- amorphous InGaZnO4 with 6.9 OH groups/nm², surface Ga atom (bonded to 4 O, and to C of the adsorbate; 0.9 Å below the adsorbate-free surface's top heavy atom) beside intact adsorbed InCp, coverage 0.86 per nm²: r²SCAN ΔSCF on r²SCAN+rVV10 geometries (remark: its lab check passed, but had no case like this; one small patch, and a learned potential made the glass; the surface is metastable, as it has a lower form; partly dissociated, with a bond stretched by over 18%) binding energy offset of the gallium 2p3/2 photoemission peak from the substrate's own peak 0.08 eV, initial-state part of BE(Ga 2p3/2) − BE(substrate Ga 2p3/2) 0.08 eV, final-state (screening) contribution to the Ga 2p3/2 binding energy shift from the substrate line 0.00 eV
- bare NiSi(010), in the setting Pnma, whose b is the shortest axis, Ga atom (bonded to 3 C, and to 2 Ni of the surface) of intact adsorbed GaMe3, coverage 0.89 per nm²: r²SCAN ΔSCF on r²SCAN+rVV10 geometries (remark: not checked against measurements; the thin slab distorts; the surface is metastable, as it has a lower form; at best metastable, as a reacted form is lower) core-level Ga 2p3/2 binding-energy shift (relative to Ga bonded to 3 C in gaseous GaMe3, after adding the adsorbate-free surface's work function) -2.26 eV, initial-state part of the Ga 2p3/2 shift (relative to Ga bonded to 3 C in gaseous GaMe3, after adding the adsorbate-free surface's work function) 0.47 eV, final-state (screening) part of the Ga 2p3/2 shift (relative to Ga bonded to 3 C in gaseous GaMe3, after adding the adsorbate-free surface's work function) -2.73 eV
- bare GaAs(110), Ga atom (in C2H6Ga; bonded to 2 C, and to As of the surface) of reacted GaMe3 (split into C2H6Ga (on As) and CH3 (on Ga)), coverage 0.74 per nm²: PBEsol ΔSCF on r²SCAN+rVV10 geometries (remark: its lab check passed, but had no case like this; other products may be lower) binding energy offset of the gallium 2p3/2 photoemission peak from the substrate's own peak 0.52 eV
- bare (010) β-Ga2O3, surface Ga atom (bonded to 3 O, and to O of the adsorbate; 0.1 Å below the adsorbate-free surface's top heavy atom; Ga-O 1.76 to 1.87 Å, Ga-adsorbate O 1.92 Å) beside reacted acetic acid (split into C2H3O2 (on Ga) and H (on O)), coverage 0.73 per nm²: r²SCAN ΔSCF on r²SCAN+rVV10 geometries (remark: its lab check passed, but had no case like this; the surface is metastable, as it has a lower form; other products may be lower) binding energy offset of the gallium 2p3/2 photoemission peak from the substrate's own peak -0.11 eV, initial-state part of BE(Ga 2p3/2) − BE(substrate Ga 2p3/2) -0.21 eV, final-state (screening) contribution to the Ga 2p3/2 binding energy shift from the substrate line 0.10 eV
- adsorbate-free Ru(0001), Ga atom (in C2H5Ga; bonded to C, and to 3 Ru of the surface) of reacted GaEt3 (split into C2H5Ga (on Ru) and 2 × C2H5 (on Ru)), coverage 0.99 per nm²: PBEsol ΔSCF on r²SCAN+rVV10 geometries (remark: not checked against measurements; other products may be lower) core-level Ga 2p3/2 binding-energy shift (relative to Ga bonded to 3 C in gaseous GaEt3, after adding the adsorbate-free surface's work function) -1.54 eV
- bare, unpassivated (10-10) GaN, surface Ga atom (bonded to 3 N, and to O of the adsorbate; level with the adsorbate-free surface's top heavy atom) beside reacted acetic acid (split into C2H3O2 (on Ga) and H (on N)), coverage 1.01 per nm²: PBEsol ΔSCF on r²SCAN+rVV10 geometries (remark: its lab check passed, but had no case like this; other products may be lower) binding energy offset of the gallium 2p3/2 photoemission peak from the substrate's own peak 0.28 eV
- hydroxylated wurtzite ZnO(0001), with 5.6 bridging OH per nm², Ga atom (in C4H10Ga; bonded to 2 C, and to 2 O of the surface) of the adsorbed product of the step O-H* + GaEt3 → O-GaEt2* + C2H6, coverage 0.92 per nm²: PBEsol ΔSCF on r²SCAN+rVV10 geometries (remark: not checked against measurements; the slab has an unscreened polarization field; the product may have lower forms) core-level Ga 2p3/2 binding-energy shift (relative to Ga bonded to 3 C in gaseous GaEt3) -3.16 eV
- Si(100)-(2×1) with the dangling bond of every dimer atom saturated by one H, Ga atom (in C2H6Ga; bonded to 2 C, and to Si of the surface) of reacted GaMe3 (split into C2H6Ga (on Si) and CH3 (on Si)), coverage 0.85 per nm²: HSE06 ΔSCF on r²SCAN+rVV10 geometries (remark: not checked against measurements; other products may be lower) XPS shift ΔEB of Ga 2p3/2 relative to Ga with 3 C neighbours in trimethylgallium vapour -1.18 eV
- bare Cu(111), Ga atom (bonded to 3 C, and to 3 Cu of the surface) of intact adsorbed GaEt3, coverage 1.14 per nm²: r²SCAN ΔSCF on r²SCAN+rVV10 geometries (remark: not checked against measurements) core-level Ga 2p3/2 binding-energy shift (relative to Ga bonded to 3 C in gaseous GaEt3, after adding the adsorbate-free surface's work function) -2.38 eV, initial-state part of the Ga 2p3/2 shift (relative to Ga bonded to 3 C in gaseous GaEt3, after adding the adsorbate-free surface's work function) 0.39 eV, final-state (screening) part of the Ga 2p3/2 shift (relative to Ga bonded to 3 C in gaseous GaEt3, after adding the adsorbate-free surface's work function) -2.77 eV
- bare (0001) β-Si3N4, Ga atom (bonded to 3 N of the surface) of reacted GaMe3 (split into Ga (on N) and 3 × CH3 (on Si)), coverage 0.67 per nm²: r²SCAN ΔSCF on r²SCAN+rVV10 geometries (remark: not checked against measurements; the surface is metastable, as it has a lower form; other products may be lower) XPS shift ΔEB of Ga 2p3/2 relative to Ga with 3 C neighbours in trimethylgallium vapour 0.78 eV, initial-state part of the Ga 2p3/2 shift (relative to Ga bonded to 3 C in gaseous GaMe3) 2.32 eV, final-state (screening) part of the Ga 2p3/2 shift (relative to Ga bonded to 3 C in gaseous GaMe3) -1.54 eV
- bare, unpassivated (110) RuAl, Ga atom (bonded to 3 C, and to 2 Ru and Al of the surface) of intact adsorbed GaMe3, coverage 1.00 per nm²: PBEsol ΔSCF on r²SCAN+rVV10 geometries (remark: not checked against measurements; at best metastable, as a reacted form is lower) core-level Ga 2p3/2 binding-energy shift (relative to Ga bonded to 3 C in gaseous GaMe3, after adding the adsorbate-free surface's work function) -2.13 eV
- adsorbate-free W(110), Ga atom (in C4H10Ga; bonded to 2 C, and to 4 W of the surface) of reacted GaEt3 (split into C4H10Ga (on W) and C2H5 (on W)), coverage 0.88 per nm²: r²SCAN ΔSCF on r²SCAN+rVV10 geometries (remark: not checked against measurements; other products may be lower) core-level Ga 2p3/2 binding-energy shift (relative to Ga bonded to 3 C in gaseous GaEt3, after adding the adsorbate-free surface's work function) -1.78 eV, initial-state part of the Ga 2p3/2 shift (relative to Ga bonded to 3 C in gaseous GaEt3, after adding the adsorbate-free surface's work function) 1.36 eV, final-state (screening) part of the Ga 2p3/2 shift (relative to Ga bonded to 3 C in gaseous GaEt3, after adding the adsorbate-free surface's work function) -3.14 eV
- bare Ir(111), Ga atom (in C2H6Ga; bonded to 2 C, and to 3 Ir of the surface) of the adsorbed product of the step GaMe3 → GaMe2* + Me*, coverage 0.98 per nm²: RPBE ΔSCF on r²SCAN+rVV10 geometries (remark: not checked against measurements; the product may have lower forms) core-level Ga 2p3/2 binding-energy shift (relative to Ga bonded to 3 C in gaseous GaMe3, after adding the adsorbate-free surface's work function) -1.75 eV
- bare, unpassivated (110) In0.5Ga0.5As, surface Ga atom (bonded to 3 As; 0.8 Å below the surface's top heavy atom; one of 3 alike): HSE06 ΔSCF on r²SCAN+rVV10 geometries (remark: its lab check passed, but had no case like this; the alloy is an ordered stand-in) binding energy offset of the gallium 2p3/2 photoemission peak from the substrate's own peak 0.24 eV
- gaseous gallium tribromide (GaBr3), Ga atom (bonded to 3 Br), isolated molecule: r²SCAN ΔSCF on r²SCAN+rVV10 geometries (remark: its lab check passed, but lacked some of these elements) XPS shift ΔEB of Ga 2p3/2 relative to Ga with 3 C neighbours in trimethylgallium vapour 2.59 eV, initial-state part of the Ga 2p3/2 shift (relative to Ga bonded to 3 C in gaseous GaMe3) 2.76 eV, final-state (screening) part of the Ga 2p3/2 shift (relative to Ga bonded to 3 C in gaseous GaMe3) -0.17 eV
- Mo(110)-(2×1)-O (θ = 1/2, 3-fold hollow sites), Ga atom (in C4H10Ga; bonded to 2 C, and to 2 O of the surface) of reacted GaEt3 (split into C4H10Ga (on O) and C2H5 (on Mo)), coverage 0.89 per nm²: RPBE ΔSCF on r²SCAN+rVV10 geometries (remark: not checked against measurements; other products may be lower) core-level Ga 2p3/2 binding-energy shift (relative to Ga bonded to 3 C in gaseous GaEt3, after adding the adsorbate-free surface's work function) -0.46 eV
- gaseous tris(dimethylamido)gallium (Ga(NMe2)3), Ga atom (bonded to 3 N), isolated molecule: RPBE ΔSCF on r²SCAN+rVV10 geometries (remark: its lab check passed, but lacked some of these elements) XPS shift ΔEB of Ga 2p3/2 relative to Ga with 3 C neighbours in trimethylgallium vapour -0.55 eV
- bare, unpassivated (110) GaP, surface Ga atom (bonded to 3 P; 0.6 Å below the surface's top heavy atom; one of 6 alike): r²SCAN ΔSCF on r²SCAN+rVV10 geometries binding energy offset of the gallium 2p3/2 photoemission peak from the substrate's own peak 0.30 eV, initial-state part of BE(Ga 2p3/2) − BE(substrate Ga 2p3/2) 0.15 eV, final-state (screening) contribution to the Ga 2p3/2 binding energy shift from the substrate line 0.15 eV
- bare Rh(111), Ga atom (in C2H5Ga; bonded to C, and to 3 Rh of the surface) of reacted GaEt3 (split into C2H5Ga (on Rh) and 2 × C2H5 (on Rh)), coverage 1.01 per nm²: RPBE ΔSCF on r²SCAN+rVV10 geometries (remark: not checked against measurements; other products may be lower) core-level Ga 2p3/2 binding-energy shift (relative to Ga bonded to 3 C in gaseous GaEt3, after adding the adsorbate-free surface's work function) -1.55 eV
- amorphous Al2O3 with 7.2 OH per nm², Ga atom (bonded to 3 C, and to O of the surface) of intact adsorbed GaMe3, coverage 0.90 per nm²: PBEsol ΔSCF on r²SCAN+rVV10 geometries (remark: not checked against measurements; one small patch, and a learned potential made the glass; the surface is metastable, as it has a lower form; a bond of the surface opens) XPS shift ΔEB of Ga 2p3/2 relative to Ga with 3 C neighbours in trimethylgallium vapour -2.25 eV
- gaseous tris(acetylacetonato)gallium (Ga(acac)3), Ga atom (bonded to 6 O), isolated molecule: RPBE ΔSCF on r²SCAN+rVV10 geometries (remark: its lab check passed, but lacked some of these elements) XPS shift ΔEB of Ga 2p3/2 relative to Ga with 3 C neighbours in trimethylgallium vapour -0.66 eV
- gaseous isopropoxodimethylgallium (GaMe2(OiPr)), Ga atom (bonded to O and 2 C), isolated molecule: PBEsol ΔSCF on r²SCAN+rVV10 geometries (remark: its lab check passed, but lacked some of these elements) XPS shift ΔEB of Ga 2p3/2 relative to Ga with 3 C neighbours in trimethylgallium vapour 0.12 eV
- TMS-functionalized α-cristobalite SiO2(101) with 2.4 O-TMS and 2.4 OH per nm², Ga atom (bonded to 3 C, and to O of the surface) of intact adsorbed GaMe3, coverage 0.61 per nm²: HSE06 ΔSCF on r²SCAN+rVV10 geometries (remark: not checked against measurements; one of several forms of this termination) XPS shift ΔEB of Ga 2p3/2 relative to Ga with 3 C neighbours in trimethylgallium vapour -1.88 eV
- amorphous HfO2 with 6.7 OH groups/nm², Ga atom (bonded to 3 C, and to O of the surface) of intact adsorbed GaMe3, coverage 0.84 per nm²: HSE06 ΔSCF on r²SCAN+rVV10 geometries (remark: not checked against measurements; one small patch, and a learned potential made the glass) XPS shift ΔEB of Ga 2p3/2 relative to Ga with 3 C neighbours in trimethylgallium vapour -2.67 eV